{"compound": "AuNb₂C", "space_group": "P6₃/mmc", "system": "B_C defect, 1/8 substitution", "method": "r²SCAN-L", "remark": "doubtful: it includes the strain energy of another functional's geometry", "substitution energy E_sub [eV]": 0.44}
{"compound": "W₃TaS₆Se₂", "space_group": "Pmm2", "system": "As_Se defect, 1/4 substitution", "method": "r²SCAN+D3(BJ)", "substitution energy E_sub [eV]": 1.71}
{"compound": "SnCuHf", "space_group": "P31m", "system": "Zn_Cu defect, 1/9 substitution", "method": "GGA-PBEsol", "substitution energy E_sub [eV]": 0.38}
{"compound": "USb", "space_group": "Pm3̄m", "system": "P_Sb defect, 1/16 substitution", "method": "r²SCAN", "substitution energy E_sub [eV]": -0.37}
{"compound": "Zn₃Pt₂Sc", "space_group": "P6/mmm", "system": "Ta_Sc defect, 1/6 substitution", "method": "HSE", "remark": "doubtful: it includes the strain energy of another functional's geometry", "substitution energy E_sub [eV]": 2.00}
{"compound": "Ir₃RuSi₂", "space_group": "Pmc2₁", "system": "Fe_Ir defect (next to 6 Ir, 2 Ru and 5 Si), 1/12 substitution", "method": "PET-OMat-S (machine-learned potential)", "substitution energy E_sub [eV]": 0.39}
{"compound": "InTlK₂O₄", "space_group": "P2/m", "system": "Sn_In defect, 1/4 substitution", "method": "SevenNet-l3i5+D3(BJ) (machine-learned potential)", "substitution energy E_sub [eV]": -0.28}
{"compound": "vacancy-ordered double perovskite PdRb₂I₆", "system": "Ba_Rb defect, 1/8 substitution", "method": "SevenNet-0 (machine-learned potential)", "remark": "doubtful", "substitution energy E_sub [eV]": -2.35}
{"compound": "sinoite (Si₂N₂O)", "system": "In_Si defect, 1/16 substitution", "method": "HSE", "remark": "doubtful: it includes the strain energy of another functional's geometry", "substitution energy E_sub [eV]": 7.07}
{"compound": "GaCu₃Sc₂", "space_group": "R3̄m", "system": "Si_Ga defect, 1/4 substitution", "method": "HSE", "substitution energy E_sub [eV]": -0.24}
{"compound": "LaSb5O12", "space_group": "R-3m", "system": "Sc substituting for La, 1 in 4", "method": "SG4", "substitution energy E_sub [eV]": 2.52}
{"compound": "Sn5Ge4Si3", "space_group": "P3m1", "system": "Bi substituting for Si (next to 3 Ge and 1 Sn), 1 in 9", "method": "MACE-MPA-0 (machine-learned potential)", "substitution energy E_sub [eV]": 0.12}
{"compound": "TiMo3N4", "space_group": "P63/mmc", "system": "O substituting for N (next to 6 Mo), 1 in 16", "method": "MS-PBEl", "remark": "doubtful: it includes the strain energy of another functional's geometry", "substitution energy E_sub [eV]": -1.13}
{"compound": "Al₃AgAs₂Te₂", "space_group": "P4̄m2", "system": "Cd_Ag defect, 1/4 substitution", "method": "PET-OMat-S+D3(BJ) (machine-learned potential)", "substitution energy E_sub [eV]": 0.05}
{"compound": "GaY₄TeSe₂", "space_group": "P2/m", "system": "Al_Ga defect, 1/4 substitution", "method": "DFT-LDA", "remark": "doubtful: it includes the strain energy of another functional's geometry", "substitution energy E_sub [eV]": 0.92}
{"compound": "AgMgBa", "space_group": "Pnma", "system": "Pb_Mg defect, 1/8 substitution", "method": "MS0", "remark": "doubtful: it includes the strain energy of another functional's geometry", "substitution energy E_sub [eV]": -0.84}
{"compound": "Cu₃SbS₄", "space_group": "Pmn2₁", "system": "Ga_Cu defect (site 2 of 2), 1/12 substitution", "method": "GGA-PBEsol", "substitution energy E_sub [eV]": -0.72}
{"compound": "Co₄IrRu₂Ti", "space_group": "C2/m", "system": "Zn_Co defect (site 1 of 3), 1/16 substitution", "method": "r²SCAN", "remark": "doubtful: the cells may be in different spin or electronic states, so their differences needn't come from the stated change", "substitution energy E_sub [eV]": -3.13}
{"compound": "TaZrHf₂S₈", "space_group": "P2/m", "system": "La_Hf defect (site 1 of 2), 1/4 substitution", "method": "r²SCAN+D3(BJ)+SOC", "substitution energy E_sub [eV]": 1.34}
{"compound": "wadsleyite (Mg₂SiO₄)", "space_group": "Imma", "system": "B_Si defect, 1/4 substitution", "method": "r²SCAN", "substitution energy E_sub [eV]": 4.77}
{"compound": "Ti₂Hf₃N₅", "space_group": "I4/mmm", "system": "Ta_Hf defect (site 2 of 2), 1/15 substitution", "method": "PET-OMat-S (machine-learned potential)", "substitution energy E_sub [eV]": 1.50}
{"compound": "Pt₈SrBaB₂", "space_group": "P6/mmm", "system": "Ga_B defect, 1/6 substitution", "method": "HSE", "substitution energy E_sub [eV]": 0.55}
{"compound": "kesterite ZnCu₂GeS₄", "space_group": "I4̄", "system": "Mn_Zn defect, 1/5 substitution", "method": "MACE-MPA-0 (machine-learned potential)", "substitution energy E_sub [eV]": 0.29}
{"compound": "IrLaCa", "space_group": "Pnma", "system": "Sr_Ca defect, 1/8 substitution", "method": "SevenNet-0 (machine-learned potential)", "substitution energy E_sub [eV]": 0.22}